According to PBE+D3(BJ), tetragonal BiAgO2 in #99 (at a pressure of 6 GPa) has a volume of 14.0 Å³ per atom.
At the r²SCAN level, hexagonal HgLiC12 in #191 shows a density of states within about 0.4 eV of the Fermi level of 0.125 states/eV per atom.